First-principles data

compound, symmetry, case, theory, remark, density of states within about 0.4 eV of the Fermi level [states/eV per atom]
Nb3TaO8, C222, at 8 GPa, LAK, "doubtful: the average over energy may be far from the value at the Fermi level itself, and can even change the other way", 0.151